DFT results

trigonal SrAs2O6 (P-31m), Mo_As defect
functional: r2SCAN with HSE06 band edges
(0/-1) thermodynamic transition level above the valence band edge: 4.79 eV
(0/-1) thermodynamic transition level below the conduction band edge: 0.81 eV

Ca2Mg(PO4)2·2H2O (P-1), interstitial H
functional: HSE06
(+1/-1) thermodynamic transition level above the valence band edge: 4.55 eV
(+1/-1) thermodynamic transition level below the conduction band edge: 2.92 eV

baddeleyite-type HfO2, C_O-Ba_Hf associate
functional: r2SCAN
remark: Ba_Hf–C_O(-2) is lower with its parts further apart
(-2/-4) thermodynamic transition level above the valence band edge: 3.71 eV

3R-MoSe2 (R3m), Mo_i defect
functional: HSE06
remark: further charges may be stable
(+3/+2) thermodynamic transition level above the valence band edge: 0.01 eV
(+3/+2) thermodynamic transition level below the conduction band edge: 1.40 eV
(+2/+1) thermodynamic transition level above the valence band edge: 0.54 eV
(+2/+1) thermodynamic transition level below the conduction band edge: 0.87 eV
(+1/0) thermodynamic transition level above the valence band edge: 1.09 eV
(+1/0) thermodynamic transition level below the conduction band edge: 0.32 eV

titanite-type CaGe2O5 (C2/c), Mn_Ge defect, 4e (0, 0.69, 0.25)
functional: r2SCAN with HSE06 band edges
(+1/0) thermodynamic transition level above the valence band edge: 2.33 eV
(+1/0) thermodynamic transition level below the conduction band edge: 2.30 eV
(0/-1) thermodynamic transition level above the valence band edge: 2.94 eV
(0/-1) thermodynamic transition level below the conduction band edge: 1.69 eV
(-1/-2) thermodynamic transition level above the valence band edge: 3.95 eV
(-1/-2) thermodynamic transition level below the conduction band edge: 0.67 eV

hexagonal SrCuAs (P63/mmc), Cu_i defect
functional: DD-RSH-CAM
remark: further charges may be stable
(+1/-1) thermodynamic transition level above the valence band edge: 0.34 eV
(+1/-1) thermodynamic transition level below the conduction band edge: 0.31 eV

orthorhombic Ba2MgBiSb (Cmc21), V_Bi defect
functional: DD-RSH-CAM
(+1/0) thermodynamic transition level above the valence band edge: 1.04 eV
(+1/0) thermodynamic transition level below the conduction band edge: 0.21 eV

orthorhombic Zn3BeO4 (Pmn21), Cl_O defect, Wyckoff position 4b at (0.22, 0.68, 0.6)
functional: r2SCAN with HSE06 band edges
remark: further charges may be stable
(+1/0) thermodynamic transition level above the valence band edge: 3.43 eV

wurtzite-derived Mg2PN3, Sc_Mg defect
functional: r2SCAN with HSE06 band edges
(-2/-3) thermodynamic transition level above the valence band edge: 5.06 eV
(-2/-3) thermodynamic transition level below the conduction band edge: 0.00 eV

cubic Al4Sb3As (P-43m), H_i defect
functional: DD-RSH-CAM
(+1/-1) thermodynamic transition level above the valence band edge: 0.67 eV
(+1/-1) thermodynamic transition level below the conduction band edge: 0.80 eV

zinc-blende GeSi (F-43m), Ba_Ge defect
functional: r2SCAN with HSE06 band edges
remark: further charges may be stable
(0/-1) thermodynamic transition level above the valence band edge: 0.41 eV
(0/-1) thermodynamic transition level below the conduction band edge: 0.69 eV
(-1/-2) thermodynamic transition level above the valence band edge: 0.70 eV
(-1/-2) thermodynamic transition level below the conduction band edge: 0.40 eV

tetragonal Li4UO5 (I4/m), O_i defect
functional: r2SCAN with HSE06 band edges
(+2/+1) thermodynamic transition level above the valence band edge: 0.07 eV

3R-WS2, V_W defect
functional: HSE06
remark: further charges may be stable
(0/-1) thermodynamic transition level above the valence band edge: 0.26 eV
(0/-1) thermodynamic transition level below the conduction band edge: 1.35 eV
(-1/-2) thermodynamic transition level above the valence band edge: 0.78 eV
(-1/-2) thermodynamic transition level below the conduction band edge: 0.83 eV
(-2/-3) thermodynamic transition level above the valence band edge: 1.28 eV
(-2/-3) thermodynamic transition level below the conduction band edge: 0.32 eV

skutterudite IrP3 (Im-3), N_P defect
functional: HSE06
(0/-1) thermodynamic transition level above the valence band edge: 0.19 eV
(0/-1) thermodynamic transition level below the conduction band edge: 0.53 eV
(-1/-2) thermodynamic transition level above the valence band edge: 0.47 eV
(-1/-2) thermodynamic transition level below the conduction band edge: 0.25 eV

amorphous O-Sn (33.3 at.% Sn, balance O), Mn_Sn defect, averaged over sites
functional: r2SCAN
remark: the same calculation in HSE06 failed its lab check; a learned potential made the glass
(0/-1) thermodynamic transition level above the valence band edge: 1.71 eV

Tb3WO6(BO3) (P63), interstitial W
functional: r2SCAN with HSE06 band edges
remark: further charges may be stable; 4f levels left out
(+3/+2) thermodynamic transition level above the valence band edge: 3.44 eV
(+3/+2) thermodynamic transition level below the conduction band edge: 1.42 eV
(+2/+1) thermodynamic transition level above the valence band edge: 4.04 eV
(+2/+1) thermodynamic transition level below the conduction band edge: 0.82 eV
(+1/0) thermodynamic transition level above the valence band edge: 4.37 eV
(+1/0) thermodynamic transition level below the conduction band edge: 0.50 eV

amorphous O-Zn-Sn (20 at.% Zn and 20 at.% Sn, balance O), Mn_Sn defect, averaged over sites
functional: HSE06
remark: this method failed its lab check; a learned potential made the glass; often metastable
(-1/-2) thermodynamic transition level above the valence band edge: 3.17 eV
(-1/-2) thermodynamic transition level below the conduction band edge: -0.67 eV

stannite Cu2ZnGeS4 (I-42m), F on S's site
functional: HSE06
(+1/-1) thermodynamic transition level above the valence band edge: 0.88 eV
(+1/-1) thermodynamic transition level below the conduction band edge: 0.76 eV

Cu2BeSnS4 (I-42m), Sn on Cu's site
functional: HSE06
remark: further charges may be stable
(+3/+2) thermodynamic transition level above the valence band edge: 0.01 eV
(+3/+2) thermodynamic transition level below the conduction band edge: 1.14 eV
(+2/+1) thermodynamic transition level above the valence band edge: 0.12 eV
(+2/+1) thermodynamic transition level below the conduction band edge: 1.03 eV
(+1/0) thermodynamic transition level above the valence band edge: 1.13 eV
(+1/0) thermodynamic transition level below the conduction band edge: 0.03 eV

orthorhombic Ag2GeS3 (Cmc21), vanadium at the Ge position
functional: DD-RSH-CAM
(0/-1) thermodynamic transition level above the valence band edge: 0.76 eV
(0/-1) thermodynamic transition level below the conduction band edge: 1.30 eV

amorphous O-Si-N (36.4 at.% Si and 18.2 at.% N, balance O), Si_O defect, averaged over sites
functional: HSE06
remark: this method failed its lab check in oxides; a learned potential made the glass; HSE06 spreads holes too much in silica
(0/-1) thermodynamic transition level above the valence band edge: 3.76 eV
(0/-1) thermodynamic transition level below the conduction band edge: 1.69 eV
(-1/-2) thermodynamic transition level above the valence band edge: 4.59 eV
(-1/-2) thermodynamic transition level below the conduction band edge: 0.86 eV
(+2/0) thermodynamic transition level above the valence band edge: 1.53 eV
(+2/0) thermodynamic transition level below the conduction band edge: 3.93 eV

LaPdSbO6 (P312), Sb vacancy
functional: r2SCAN with HSE06 band edges
(+3/+2) thermodynamic transition level above the valence band edge: 1.09 eV
(+3/+2) thermodynamic transition level below the conduction band edge: 2.46 eV

Rh2O3(II), Mn_Rh defect
functional: r2SCAN with HSE06 band edges
remark: further charges may be stable
(+1/0) thermodynamic transition level above the valence band edge: 1.21 eV
(+1/0) thermodynamic transition level below the conduction band edge: 1.33 eV

hexagonal perovskite Ba5Ta4O15, O_i defect
functional: r2SCAN with HSE06 band edges
(+3/+2) thermodynamic transition level above the valence band edge: 0.76 eV